Simulation summary

At the DFT-LDA level, t-HfO2 (P42/nmc) (clamped to the polar phase's (001) plane at -2% biaxial strain, in its own lowest orientation) (remark: the same calculation in r2SCAN+rVV10 missed its lab check; functionals disagree widely) shows a mean static k value at fixed strain of 53.3, a static ε_33^S/ε_0 (axis 3 along both the film normal and the fourfold axis) of 17.8, a lowest eigenvalue of the clamped static dielectric tensor of 17.8, an ε_2^S (static, ε_1^S ≤ ε_2^S ≤ ε_3^S, principal values) of 59.0 and a largest principal low-frequency dielectric constant, clamped (fixed strain) of 83.2.
At the ωB97X-D3(BJ) level, gaseous YCl2(NHMe)⁻ (doublet, anion of: dichloro(methylamido)yttrium) shows a charge on the Y atom from Hirshfeld population analysis (HPA) of 0.17 e, a Hirshfeld charge q(Cl) per atom of -0.41 e, a Hirshfeld charge on the methylamido ligand of -0.36 e, a spin population (Hirshfeld) of the yttrium atom of 0.93, a Hirshfeld N_α − N_β for each Cl atom of 0.02 and a Hirshfeld spin population on the methylamido ligand of 0.03.